First-principles data

Task: estimate the DFT-PBEsol result for the tetragonal AuPtTi (110) surface [#129] (9.5 Å thick layer) (remark: doubtful).
Answer: density of electronic states g(E) within roughly 0.2 eV on either side of the Fermi level 0.602 states/eV per atom

Task: estimate the DFT-PBEsol result for the tetragonal AuRhNb (110) surface [#107] (11.9 Å thick layer).
Answer: density of electronic states g(E) within roughly 0.2 eV on either side of the Fermi level 0.655 states/eV per atom

Q: What does DFT (LDA) give for rhombohedral Al2Ga2Rh3 [#166]?
A: The density of electronic states g(E) within roughly 0.2 eV on either side of the Fermi level is 0.479 states/eV per atom.

Q: What does DFT-PBEsol give for tetragonal Ga2ZnV [#119]?
A: The density of electronic states g(E) within roughly 0.2 eV on either side of the Fermi level is 0.491 states/eV per atom, the average vF is 3.700 10⁵ m/s, the VRH shear modulus G is 79.80 GPa, the Young's modulus (Voigt–Reuss–Hill average) is 198.4 GPa, the elastic constant C11 is 211.0 GPa and the elastic constant C12 is 131.1 GPa.

Q: What does HISS give for the tetragonal Co2CaP2 (100) surface [#129] (11.5 Å thick layer)?
A: The density of electronic states g(E) within roughly 0.2 eV on either side of the Fermi level is 0.261 states/eV per atom.

Task: estimate the DFT-HSE06 result for the orthorhombic Sn4RhLa2 (010) surface [#38] (11.5 Å thick layer) (remark: doubtful: the cell's symmetry or starting geometry may have kept it from a lower structure).
Answer: density of electronic states g(E) within roughly 0.2 eV on either side of the Fermi level 0.550 states/eV per atom

Q: What does HSE12s give for the orthorhombic Ni3V (100) surface [#59] (6.1 Å thick layer)?
A: The density of electronic states g(E) within roughly 0.2 eV on either side of the Fermi level is 0.337 states/eV per atom.

Q: What does r²SCAN+SOC give for the (010) surface of PdAg4Sn [C2/m] (8.5 Å film)?
A: The density of electronic states g(E) within roughly 0.2 eV on either side of the Fermi level is 0.289 states/eV per atom.

Task: estimate the HSEsol result for the tetragonal FeMnLaSi2 (100) surface [#119] (7.9 Å thick layer).
Answer: density of electronic states g(E) within roughly 0.2 eV on either side of the Fermi level 0.367 states/eV per atom, spin polarization ratio near the Fermi energy 7.48 % and maximum local spin moment 3.922 μ_B

Task: estimate the DFT-HSE06 result for the tetragonal AgPd3Hf2 (110) surface [#99] (7.3 Å thick layer).
Answer: density of electronic states g(E) within roughly 0.2 eV on either side of the Fermi level 0.418 states/eV per atom

Task: estimate the DFT-PBEsol result for the tetragonal Ru3NbTa2 (110) surface [#123] (8.6 Å thick layer) (remark: doubtful).
Answer: density of electronic states g(E) within roughly 0.2 eV on either side of the Fermi level 0.617 states/eV per atom

Task: estimate the DFT-PBEsol result for the orthorhombic GaInZn2Sr (010) surface [#44] (8.7 Å thick layer).
Answer: density of electronic states g(E) within roughly 0.2 eV on either side of the Fermi level 0.465 states/eV per atom

Task: estimate the DFT-PBEsol result for the rhombohedral AlZn2AgLa4 (10-10) surface [#166] (4.6 Å thick layer).
Answer: density of electronic states g(E) within roughly 0.2 eV on either side of the Fermi level 1.271 states/eV per atom

Q: What does DFT-r2SCAN give for a (100)-oriented film of Pd8SbTe2 (roughly 7 angstroms thick, using the ordered phase's crystallographic axes, outermost tellurium atoms replaced by sulfur)?
A: The density of electronic states g(E) within roughly 0.2 eV on either side of the Fermi level is 0.434 states/eV per atom.

Task: estimate the DFT-r2SCAN result for the tetragonal AlNiHf4 (101) surface [#124] (6.1 Å thick layer).
Answer: density of electronic states g(E) within roughly 0.2 eV on either side of the Fermi level 1.066 states/eV per atom

Task: estimate the SCAN+rVV10 result for the (100) surface of Mn2Fe3Ni2 [C2/m] (4.9 Å film) (remark: not the ground state).
Answer: density of electronic states g(E) within roughly 0.2 eV on either side of the Fermi level 1.148 states/eV per atom, spin polarization ratio near the Fermi energy -43.12 % and maximum local spin moment 3.052 μ_B

Task: estimate the DFT-r2SCAN result for the orthorhombic NiMoSi (100) surface [#62] (6.0 Å thick layer).
Answer: density of electronic states g(E) within roughly 0.2 eV on either side of the Fermi level 0.530 states/eV per atom

Task: estimate the DFT-PBEsol result for the tetragonal SnTe3 (110) surface [#123] (9.4 Å thick layer).
Answer: density of electronic states g(E) within roughly 0.2 eV on either side of the Fermi level 0.422 states/eV per atom

Q: What does DFT-HSE06 give for the (10-11) surface of Ir3Zn2 [R-3m] (7.1 Å film)?
A: The density of electronic states g(E) within roughly 0.2 eV on either side of the Fermi level is 0.493 states/eV per atom.

Q: What does DFT-HSE06 give for the tetragonal Rh3BSn (100) surface [#140] (11.4 Å thick layer)?
A: The density of electronic states g(E) within roughly 0.2 eV on either side of the Fermi level is 0.218 states/eV per atom.

Q: What does MVS give for the tetragonal Bi2Ti (101) surface [#140] (11.2 Å thick layer)?
A: The density of electronic states g(E) within roughly 0.2 eV on either side of the Fermi level is 0.603 states/eV per atom.

Task: estimate the DFT-r2SCAN result for hexagonal Ga2Ti6As [#189].
Answer: density of electronic states g(E) within roughly 0.2 eV on either side of the Fermi level 0.734 states/eV per atom

Q: What does DFT-PBEsol give for the orthorhombic AlWO4 (100) surface [#65] (9.5 Å thick layer)?
A: The density of electronic states g(E) within roughly 0.2 eV on either side of the Fermi level is 0.327 states/eV per atom.

Task: estimate the DFT-PBEsol result for the (110) surface of Ba3Pd2Zn4 [C2/m] (8.3 Å film).
Answer: density of electronic states g(E) within roughly 0.2 eV on either side of the Fermi level 0.622 states/eV per atom